Computed values

We ran harmonic transition-state theory on optB88-vdW//rev-vdW-DF2 on the reaction MoH2Cp2* → MoH2(Cp)* + (Cp)* on Mo(110) precovered with 11.4 NH per nm² (1.75 nm² cell) (remark: the same calculation in rev-vdW-DF2 missed its lab check on clean surfaces' barriers; may be too fast, as any rise to the separated fragments isn't counted) and found that its log10(s$_{r}$) at 300 °C, with s$_{r}$ the reactive sticking coefficient without blocking by the layer is -13.0.

We ran harmonic transition-state theory on r2SCAN+rVV10//rev-vdW-DF2 on the reaction HI* → H* + I* on Ru(0001) precovered with 1.9 (Cp) per nm² (1.59 nm² cell) (remark: the same calculation in rev-vdW-DF2 missed its lab check on clean surfaces' barriers; any barrier to entering the layer is left out) and found that its log10(s$_{r}$) at 300 °C, with s$_{r}$ the reactive sticking coefficient without blocking by the layer is 0.0.

We ran harmonic transition-state theory on RPBE//rev-vdW-DF2 on the conversion of adsorbed Rh(acac)3 into adsorbed Rh(CH$_{3}$C(O)CHC(CH$_{2}$)O)(acac)2 plus adsorbed H on Rh(211) covered beforehand with 4.5 Si per nm² (1.78 nm² cell, acac: acetylacetonate) (remark: may be too fast, as any rise to the separated fragments isn't counted) and found that its base-10 logarithm of the reactive sticking coefficient at 300 °C is -21.9.